Calculated properties

r2SCAN meta-GGA gives the Co-Cl pair (Co on Cu's site and Cl on Cu's site) in Cu in Fm-3m (108-site supercell, 2.37 Å apart, on lattice sites 2.53 Å apart, sharing 4 host neighbours) a change in the relaxation volume on pairing of -0.3 Å³, a largest displacement of a host atom of 0.11 Å, a Bader charge of Co of 0.25 e, a shortest Co-Cu distance of 2.51 Å, a displacement of Co off the lattice site of 0.05 Å and a Bader charge of Cl of -0.62 e.
G0W0@ωB97X-D3(BJ)//ωB97X-D3(BJ) gives gaseous ZnMe(GeH3) (name: (germyl)(methyl)zinc) (remark: not checked against measurements) a binding energy of occupied level 8 (counted from the highest, with levels of like energy grouped) of 21.9 eV.
r2SCAN meta-GGA predicts that the tungsten silicide WSi2 in #139 (C11b-type, [111] tensile loading, transverse and shear stresses relaxed) has a transverse strain (perpendicular to the load and to [1-10], at 1% tensile strain) of -0.2 %, a transverse strain (perpendicular to the load and to [1-10], at 2.5% tensile strain) of -0.4 %, a transverse strain (perpendicular to the load and to [1-10], at 5% tensile strain) of -0.6 %, a transverse strain (perpendicular to the load and to [1-10], at 7.5% tensile strain) of -0.8 % and a transverse strain (perpendicular to the load and to [1-10], at 10% tensile strain) of -1.1 %.
r2SCAN meta-GGA predicts that interstitial O near the interface of amorphous HfO2 on amorphous InGaZnO4 (6.9 Å into the amorphous InGaZnO4 from interface 2, bonded to 1 In + 1 O + 1 Zn at charge 0, bonded to 1 Ga + 3 Zn at charge -2) (remark: one site in one model; the glass itself may hold the carrier; includes a wider rearrangement of the stack; the defect moves or rebonds away from this site; not converged with the cell's size; its depth differs with its charge; the same calculation in HSE06 missed its lab check) has a transition level above valence band of amorphous InGaZnO4 (0/-2) of 0.75 eV.